Calculated properties

[MS1] ScPd4ZnInGa (Immm) (remark: doubtful: it includes the strain energy of another functional's geometry): energy of mixing from ScPd4ZnGa2 and ScPd4ZnIn2 in the Immm structure = 7.044 meV/atom
[PBEsol] hexagonal LaBr3 (P63/m): lattice constant a = 7.925 Å, lattice constant c = 4.450 Å [measured: a = 7.971, c = 4.522 Å]
[LDA] Ga4AlPSb4 (R3m), (11-20) surface, 8.5 Å film: electron affinity = 4.1 eV
[PET-MAD-S 1.6 (machine-learned potential)] Zr4Ag3 (I4/mmm): lowest optical phonon at the zone centre (negative if imaginary) = 75.23 cm⁻¹
[r²SCAN] beta-SrHN: calculated smallest direct gap = 2.454 eV
[SevenNet-0 (machine-learned potential)] monoclinic LaTaO4 (P2_1/c), Nb_Ta, substitution level 1/4: substitution energy = 1.2 eV
[SevenNet-l3i5 (machine-learned potential)] Cd2Zn8Se3S5Te2 (C2): volume = 24 Å³ per atom
[PET-OMat-S (machine-learned potential)] Ti6GaC (R-3): volume = 16 Å³ per atom
[HSE12s] LaScLu2S6 (Pmn2_1) (remark: doubtful: it includes the strain energy of another functional's geometry): energy of mixing from LaLuS3 and ScLuS3 in the Pnma structure = 5.615 meV/atom
[HISS] CaY2ZrAs4 (P2/m), Se_As (next to 1 Ca, 3 Y and 2 Zr), substitution level 1/16: density of states within about 0.4 eV of the Fermi level = 0.101 states/eV per atom
[PBEsol] Au3Cu2, (001) film, about 13 Å thick ({111} on the underlying tetragonal axes), with Ag for the outermost Au: work function = 4.3 eV
[HSE06+D3(BJ)] Pt3TiTeSe7 (Cm): density of states within about 0.4 eV of the Fermi level = 0.073 states/eV per atom
[r2SCANh] AgCuHgSnS4 (I-4): calculated widest gap near the Fermi level = 0.702 eV, calculated gap between filled and empty levels = 0.702 eV
[HSE06] Hf2PdCu2 (P4/mbm), Ni_Pd, substitution level 1/6: density of states within about 0.4 eV of the Fermi level = 0.595 states/eV per atom
[r2SCAN+rVV10] Ta3Mo (Fm-3m), neutral V_Mo, 32-atom host supercell: density of states within about 0.4 eV of the Fermi level = 1.052 states/eV per atom
[v2-sregTM] (110)-oriented Ba2AuCu surface (Fm-3m), slab thickness = 8.2 Å (remark: doubtful): density of states within about 0.2 eV of the Fermi level = 1.046 states/eV per atom
[r²SCAN] SrO4Cl2, neutral V_Sr in a sheet, 28-atom host supercell: work function = 4.8 eV
[r²SCAN] RbTcF6 (R-3m): volume = 16 Å³ per atom
[r²SCAN] Ba4SbTe2Cl (I4/mmm), S_Cl, substitution level 1/5: lattice constant a = 6.967 Å, lattice constant c = 13.96 Å, mean distance from the doped site to its 6 nearest neighbours = 3.309 Å, change in volume per atom = -0.502 %
[optPBE-vdW] Sc3Cu2Zn3 (P-62m): density of states within about 0.4 eV of the Fermi level = 0.837 states/eV per atom
[DD-r2SCANH] Sc2Se3 (C2/c), neutral Se_i, 30-atom host supercell: calculated widest gap near the Fermi level = 1.519 eV, calculated gap between filled and empty levels = 1.519 eV [measured: undoped Sc2Se3 (Fddd): band gap = 2.13 eV]
[PBEsol] Y3PBi2 (P-3m1): density of states within about 0.2 eV of the Fermi level = 0.239 states/eV per atom
[r²SCAN] Mo2RuNi (I4/mmm), (100) surface, 3.8 Å film: mean distance to the nearest neighbour = 2.474 Å, distance between the film's outermost nuclei = 1.721 Å, shortest distance between two atoms = 2.469 Å
[HSE06] Au3Ag4, (001) slab, thickness ≈ 12 Å, Cd substituted for the outermost Ag: calculated band gap = 0.0 eV
[r²SCAN] (110)-oriented Y3AuZn2 surface (P4/mmm), slab thickness = 10.0 Å: work function = 3.5 eV
[HSE06] La2Au4GaSi3 (P-4m2): density of states within about 0.4 eV of the Fermi level = 0.303 states/eV per atom
[LDA] (10-10)-oriented Y2SnN surface (P6_3/mmc), slab thickness = 15.1 Å: density of states within about 0.2 eV of the Fermi level = 0.482 states/eV per atom
[PBEsol] (10-10)-oriented Sc3PtGa5 surface (P-62m), slab thickness = 5.7 Å: density of states within about 0.2 eV of the Fermi level = 1.038 states/eV per atom
[LDA] (100)-oriented YBO2Se surface (Cmc2_1), slab thickness = 11.2 Å: electron affinity = 2.8 eV
[TM] BaSrAgB2S6 (Cm): volume = 22 Å³ per atom
[PBEsol] RuCuZn2 (P4/mmm), neutral V_Cu, 32-atom supercell, elemental reference states: defect formation energy = 1.0 eV
[r²SCAN] (100)-oriented U2Ru2Sn surface (P4/mbm), slab thickness = 11.2 Å: density of states within about 0.2 eV of the Fermi level = 1.765 states/eV per atom